Computed values

crystal & space group & theory & result \\
\hline
Nb$_3$Ba$_2$O$_9$ & P$\bar{3}$m1, no. 164 & DFT-r2SCAN & current spin polarisation (positive for majority spin) 0.00 %; min. plasma freq. over all directions 3.28 eV; maximum directional plasma frequency ω$_p$,max 3.33 eV; resistivity × mean free path (ρλ) 25.7 10⁻¹⁶ Ω m²; (ρλ)_min (best transport axis) 25.5 10⁻¹⁶ Ω m²; (ρλ)_max (worst axis) 26.3 10⁻¹⁶ Ω m² \\
Sn$_5$Te$_4$I & I4/m, no. 87 & r2SCAN+rVV10 & current spin polarisation (positive for majority spin) 0.00 %; root mean square Fermi velocity 4.80 10⁵ m/s; min. plasma freq. over all directions 3.32 eV; resistivity × mean free path (ρλ) 22.7 10⁻¹⁶ Ω m²; (ρλ)_min (best transport axis) 22.6 10⁻¹⁶ Ω m²; (ρλ)_max (worst axis) 22.8 10⁻¹⁶ Ω m² \\
GaNi$_2$Sc$_7$ & Cmc2$_1$, no. 36 & DFT-r2SCAN & current spin polarisation (positive for majority spin) -14 %; min. plasma freq. over all directions 0.99 eV; maximum directional plasma frequency ω$_p$,max 1.42 eV; resistivity × mean free path (ρλ) 38.7 10⁻¹⁶ Ω m²; (ρλ)_min (best transport axis) 33.6 10⁻¹⁶ Ω m²; (ρλ)_max (worst axis) 54.5 10⁻¹⁶ Ω m² \\
GaZr$_2$N & P6$_3$/mmc, no. 194 & DFT-r2SCAN & current spin polarisation (positive for majority spin) 0.00 %; min. plasma freq. over all directions 3.42 eV; maximum directional plasma frequency ω$_p$,max 4.16 eV; resistivity × mean free path (ρλ) 18.0 10⁻¹⁶ Ω m²; (ρλ)_min (best transport axis) 17.2 10⁻¹⁶ Ω m²; (ρλ)_max (worst axis) 19.9 10⁻¹⁶ Ω m² \\
Ca3SnBr3 & Pm-3m & DFT-r2SCAN & current spin polarisation (positive for majority spin) -16 %; min. plasma freq. over all directions 2.29 eV; maximum directional plasma frequency ω$_p$,max 2.29 eV; resistivity × mean free path (ρλ) 33.9 10⁻¹⁶ Ω m²; (ρλ)_min (best transport axis) 33.9 10⁻¹⁶ Ω m²; (ρλ)_max (worst axis) 33.9 10⁻¹⁶ Ω m² \\
Pt$_2$Ti$_3$LiO & Fd$\bar{3}$m, no. 227 & DFT-r2SCAN & current spin polarisation (positive for majority spin) 0.00 %; min. plasma freq. over all directions 2.12 eV; maximum directional plasma frequency ω$_p$,max 2.12 eV; resistivity × mean free path (ρλ) 20.3 10⁻¹⁶ Ω m²; (ρλ)_min (best transport axis) 20.3 10⁻¹⁶ Ω m²; (ρλ)_max (worst axis) 20.3 10⁻¹⁶ Ω m² \\
Al$_{12}$Be$_{12}$RuLi$_4$ & I$\bar{4}$3m, no. 217 & DFT-r2SCAN & current spin polarisation (positive for majority spin) 0.00 %; min. plasma freq. over all directions 4.05 eV; maximum directional plasma frequency ω$_p$,max 4.05 eV; resistivity × mean free path (ρλ) 17.7 10⁻¹⁶ Ω m²; (ρλ)_min (best transport axis) 17.7 10⁻¹⁶ Ω m²; (ρλ)_max (worst axis) 17.7 10⁻¹⁶ Ω m² \\
MoHS & R3m, no. 160 & DFT-r2SCAN & current spin polarisation (positive for majority spin) 0.00 %; min. plasma freq. over all directions 2.09 eV; maximum directional plasma frequency ω$_p$,max 4.46 eV; resistivity × mean free path (ρλ) 14.7 10⁻¹⁶ Ω m²; (ρλ)_min (best transport axis) 10.9 10⁻¹⁶ Ω m²; (ρλ)_max (worst axis) 52.3 10⁻¹⁶ Ω m² \\